Computed values

## RuCp2 adsorbed on AlN(10-10), with one NH2 on each top Al and one H on each top N, undissociated, 1.08 molecules/nm²
RPBE-D3//r2SCAN+rVV10 results
remark: not checked against measurements
adsorption energy, negative when adsorption is favourable: -0.60 eV